Simulation summary

* KNb$_{2}$VO$_{7}$ (space group Pmc2$_{1}$): PBE+U V/N 13.8 Å3/atom
* W$_{2}$Si$_{3}$C$_{5}$ (space group I$\bar{4}$m2), -2% (001) biaxial strain: PET-OMAD-S (machine-learned potential) E$_{strained}$ − E$_{unstrained}$ 8.743 meV per atom, average of the two in-plane principal stresses (tension taken as positive) -6.431 GPa
* HfZr$_{3}$N$_{4}$ (space group P4/mmm), +2.4% (001) biaxial strain: RPBE (remark: doubtful: it includes the strain energy of another functional's geometry) E$_{strained}$ − E$_{unstrained}$ 9.345 meV per atom
* Al2Ni (space group P-3m1): PET-OMAD-S (machine-learned potential) (remark: without LO-TO splitting) highest phonon wavenumber at q = 0 (without LO–TO splitting) 356 cm-1
* Mg$_{14}$WGa (space group Amm2): r²SCAN electronic density of states near the Fermi level (within about 0.4 eV) 0.509 states/eV per atom
* Ge$_{4}$SiC$_{3}$ (space group P3m1): PBE V/N 14.8 Å3/atom
* bcc cobalt: PBE (remark: doubtful: the cell is unstable against strain in DFT) elastic stiffness coefficient c$_{11}$ 181.2 GPa, elastic stiffness coefficient c$_{12}$ 208.0 GPa, elastic stiffness coefficient c$_{44}$ 130.3 GPa
* NbZrO$_{4}$ (space group P$\bar{4}$m2), +2.4% (001) biaxial strain: SevenNet-0 (machine-learned potential) E$_{strained}$ − E$_{unstrained}$ 16.83 meV per atom, average of the two in-plane principal stresses (tension taken as positive) 9.744 GPa